Compound  Space group  System  Theory  Remark  Result  expt.
monoclinic Al2AsSb  #12  Se on the Sb site (Se_Sb), substitution level 1/18  HSE  -  electronic DOS in a window of about ±0.4 eV centered on the Fermi energy 0.289 states/eV per atom  -
orthorhombic La2CN3Cl  #65  neutral vacant Cl site (Va_Cl), 28 atoms per supercell, pure elements as reference  LDA  doubtful: it includes the strain energy of another functional's geometry  E_f 4.79 eV  -
trigonal MgZn2P2 (11-20)  #164  5.9 Å thick film  HISS  -  electron affinity (EA) 3.97 eV  -
ilmenite-type CuVO3  #148  -  r²SCAN  doubtful  mh* (harmonic average over directions) 2.832 m_0  -
tetragonal MnIr3  #139  neutral interstitial N (N_i), 32-atom supercell  BEEF-vdW  -  electronic DOS in a window of about ±0.4 eV centered on the Fermi energy 0.947 states/eV per atom; spin polarization near EF -2.03 %; net spin magnetic moment per cell 0.780 μ_B; maximum atom-resolved spin moment 2.736 μ_B  -
rhombohedral MgCdTe2 (11-20)  #160  6.9 Å thick film  HSE  -  calculated direct band gap 2.707 eV  -
monoclinic InAl2As2Sb  #8  -  PET-OMAD-S (machine-learned potential)  -  incompressibility 56 GPa  -
monoclinic FeCo6Ga3 (010)  #11  6.0 Å thick film  HSE  doubtful: it includes the strain energy of another functional's geometry  surface energy σ 1.42 J/m2  -
Hf2MoPd  Fm-3m  -  GGA-PBEsol  -  average volume per atom 17.4 Å3/atom  -
cubic Mn4Co8SiGe3  #221  -  PBEsol+DMFT  -  largest persistent d-electron local moment in the paramagnet 3.443 μ_B; instantaneous d-shell moment (maximum over sites) 3.612 μ_B  -
tetragonal MgLa2Y  #119  neutral interstitial O (O_i), 36-atom supercell  r²SCAN  -  electronic DOS in a window of about ±0.4 eV centered on the Fermi energy 1.265 states/eV per atom  -
Sc4ZrAg5  P4/mmm  (110) surface, 9.5 Å film  GGA-PBEsol  -  electronic DOS in a window of about ±0.2 eV centered on the Fermi energy 1.052 states/eV per atom  -
AuIn8  I4/mmm  (101) surface, 8.2 Å film  WC  -  vacuum work function 3.97 eV  -
VNi3  -  slab cut parallel to the (10-10) plane, thickness: approx. 8 Å  LDA  -  calculated VBM–CBM gap 0.00 eV  -
triclinic ZrSn3S7Se  #1  neutral vacant S site (Va_S) (site 6 of 7), 24-atom supercell  r2SCAN+D3(BJ)  doubtful  net spin magnetic moment per cell 0.128 μ_B; maximum atom-resolved spin moment 0.021 μ_B  -
GeAsSe  C2/m  sheet, 5 layers  HSE06+D3  -  E_vac − E_VBM 5.24 eV  -
tetragonal MgPt2Al  #139  Ag on the Mg site (Ag_Mg), substitution level 1/8  r²SCAN  -  ΔE_sub 1.53 eV  -
Hf5C4N  I4/m  (001) surface, 9.2 Å film  GGA-PBEsol  -  surface energy σ 1.90 J/m2  -
orthorhombic La2Rh3PtP4  #21  Fe on the Rh site (Fe_Rh) (4-fold site), substitution level 1/9  GGA-PBEsol  -  a 5.904 Å; length of lattice vector b 5.930 Å; unit-cell parameter c 9.502 Å; average bond length at the dopant site (4 nearest neighbors) 2.366 Å; per-atom volume change ΔV/V0 -0.411 %  -
tetragonal SnGe5N8  #82  neutral vacant Ge site (Va_Ge) (site 2 of 2), 28 atoms per supercell, pure elements as reference  N12  doubtful: it includes the strain energy of another functional's geometry  E_f 7.36 eV  -
trigonal CoAuIn (11-20)  #156  6.7 Å thick film  r²SCAN  -  magnetic moment 0.57 μ_B/atom  -
cubic TaIrZn2 (110)  #216  8.7 Å thick film  HSE  -  calculated VBM–CBM gap 0.00 eV  -
trigonal Mo2C (10-10)  #162  9.0 Å thick film  r²SCAN  -  calculated VBM–CBM gap 0.00 eV  bulk Mo2C (hexagonal, L'3 type, P63/mmc): band gap 0 eV (a metal, no gap)
tetragonal Ti5Co3Al2  #123  -  GGA-PBEsol  doubtful: it relaxed to a cell whose proportions differ from the given one's by over 8%  vt (polycrystal) 3.283 km s⁻¹; Debye temperature derived from elastic moduli 454.1 K  -
BaPtAuBi2  P21/m  (100) surface, 10.0 Å film  HSE  -  vacuum work function 3.69 eV  -
orthorhombic Mg2Pb3Se3TeS  #44  -  HSE  -  calculated VBM–CBM gap 1.20 eV  -
PuNiC2  Amm2  S substituting for C, 25% S  PBEsol+SOC  -  net spin magnetic moment per cell 8.928 μ_B; maximum atom-resolved spin moment 4.395 μ_B; maximum absolute local orbital moment 2.483 μ_B  -
tetragonal Zr2InAl (100)  #119  8.3 Å thick film  r2SCAN+D3(BJ)-ATM  -  vacuum work function 3.80 eV  -
NbPtGe  P-6m2  neutral Nb vacancy, 36-atom cell  HISS  -  electronic DOS in a window of about ±0.4 eV centered on the Fermi energy 0.392 states/eV per atom  -
UOTe  P4/nmm  neutral Te vacancy, 24-atom cell  r²SCAN  doubtful: the cells may be in different spin or electronic states, so their differences needn't come from the stated change  electronic DOS in a window of about ±0.4 eV centered on the Fermi energy 0.590 states/eV per atom  -
V2NiRh  Cmcm  -  r²SCAN  -  electronic DOS in a window of about ±0.4 eV centered on the Fermi energy 1.013 states/eV per atom; enthalpy of mixing ΔH_mix from the Cmmm end members VRh and VNi 12.30 meV per atom  -
monoclinic In2Ga2S3Se  #8  two-dimensional structure, 1 layer thick  SevenNet-0+D3(BJ) (machine-learned potential)  -  formation energy -0.57 eV per atom  -